First-principles data

With PBEsol, we obtain for ordered LiBr₀.₅Cl₀.₅ [P4/mmm, No. 123] (remark: doubtful: it includes the strain energy of another functional's geometry) a mixing energy relative to LiCl and LiBr in the Fm-3m structure of 15.19 meV atom⁻¹.